DFT (PBE) gives a (110)-oriented Ni$_{2}$ZrSb surface in Fm$\bar{3}$m (no spin) a surface energy of 0.98 J/m².
r²SCAN+rVV10 gives a (11$\bar{1}$)-oriented K$_{2}$Cd$_{2}$O$_{3}$ surface in P2$_{1}$/c a surface energy of 0.71 J/m².
DFT (r2SCAN) gives the (0001) surface of La2Ir3Pt in R-3m a surface energy of 1.57 J/m².
DFT (r2SCAN) gives the (112) surface of LaNi2B2 in I4/mmm (no spin) a surface energy of 1.60 J/m².
DFT (r2SCAN) predicts that a (0001)-oriented BaAgP surface in P6$_{3}$/mmc has a surface energy of 0.85 J/m².
r²SCAN+rVV10 gives a (0001)-oriented Ba$_{2}$PbB$_{6}$O$_{12}$ surface in R$\bar{3}$ a surface energy of 0.56 J/m².
r²SCAN+rVV10 predicts that a (001)-oriented KMgP surface in P4/nmm has a surface energy of 0.25 J/m².
DFT (r2SCAN) predicts that a (101)-oriented BaNiC surface in Pnma has a surface energy of 0.54 J/m².